Simulation summary

Task: estimate the RPA@r2SCAN result for HgPbSe2 in P-4m2.
Answer: formation energy referenced to the F-43m phases of HgSe and PbSe 43.33 meV per atom